## ScBeSi [P63/mmc]
r2SCAN results
net magnetic moment μ: 0.00 μ_B/atom

## trigonal Ga$_5$Li$_{13}$ [No. 164]
PBE results
net magnetic moment μ: 0.00 μ_B/atom

## cubic SnMnF$_6$ [No. 225]
r2SCAN results
net magnetic moment μ: 0.00 μ_B/atom

## monoclinic VNa$_3$O$_2$F$_4$ [No. 7]
r2SCAN results
net magnetic moment μ: 0.00 μ_B/atom

## hexagonal Ni$_4$Ba$_3$O$_{12}$ [No. 187]
r2SCAN results
net magnetic moment μ: 0.11 μ_B/atom

## trigonal Mn$_2$TeO$_6$ [No. 163]
r2SCAN results
net magnetic moment μ: 0.00 μ_B/atom

## monoclinic CaNa$_2$SiO$_4$ [No. 7]
r2SCAN results
net magnetic moment μ: 0.00 μ_B/atom

## hexagonal PuB$_2$ [No. 191]
r2SCAN results
net magnetic moment μ: 0.00 μ_B/atom

## MgNiSb [Pnma]
r²SCAN+rVV10 results
net magnetic moment μ: 0.00 μ_B/atom

## TiPt2 [I4/mmm]
r²SCAN+D4 results
remark: the magnetic order is undecided
net magnetic moment μ: 0.21 μ_B/atom

## orthorhombic CuNa$_4$O$_2$I$_2$ [No. 72]
r2SCAN results
net magnetic moment μ: 0.00 μ_B/atom

## tetragonal Cu$_2$Na$_4$Se$_3$ [No. 139]
HSE06 results
net magnetic moment μ: 0.00 μ_B/atom

## A-site-ordered perovskite Fe$_4$Cu$_3$YO$_{12}$
r2SCAN results
net magnetic moment μ: 0.70 μ_B/atom

## Na13Ni7O20 [P-1]
r²SCAN+U results
remark: the magnetic order is undecided
net magnetic moment μ: 0.03 μ_B/atom

## trigonal IrTeI [No. 156]
r²SCAN+rVV10 results
net magnetic moment μ: 0.00 μ_B/atom

## tetragonal GeP
r2SCAN results
net magnetic moment μ: 0.00 μ_B/atom

## orthorhombic TlLiTe [No. 62]
r²SCAN+rVV10 results
net magnetic moment μ: 0.00 μ_B/atom

## Lu3Pt5Sn2 [P63/mmc]
r2SCAN results
net magnetic moment μ: 0.00 μ_B/atom

## orthorhombic BeMgTe$_2$ [No. 33]
r²SCAN+rVV10 results
net magnetic moment μ: 0.00 μ_B/atom

## orthorhombic Co$_2$Nb$_3$Si$_3$ [No. 63]
PBE results
net magnetic moment μ: 0.00 μ_B/atom

## cubic ReV$_6$Ge [No. 200]
r2SCAN results
net magnetic moment μ: 0.00 μ_B/atom

## tetragonal RaAg$_2$GeS$_4$ [No. 121]
r2SCAN results
net magnetic moment μ: 0.00 μ_B/atom

## RuCd2H6 [Fm-3m]
r²SCANh results
net magnetic moment μ: 0.00 μ_B/atom

## tetragonal CuNa$_2$CsO$_2$ [No. 139]
r²SCAN+rVV10 results
net magnetic moment μ: 0.00 μ_B/atom